Simulation summary

BaAu2SiSe4 (space group I222); DSH; theoretical widest DOS gap near the Fermi level EF: 1.964 eV; theoretical energy separation between the highest filled and lowest empty states: 1.964 eV
Pd4Au(001) surface (space group Immm), 20.8 Å film; HSE06 (remark: doubtful: it includes the strain energy of another functional's geometry); E_surf: 1.6 J m-2
La5PtZn4(110) surface (space group P4/mmm), 10.5 Å film; r²SCAN+SOC (remark: doubtful: it includes the strain energy of another functional's geometry); E_surf: 0.8 J m-2
Sc5CNCl7 (space group P1), close pair; PET-MAD-S 1.6 (machine-learned potential); pair interaction energy (negative = attractive): 0.438 eV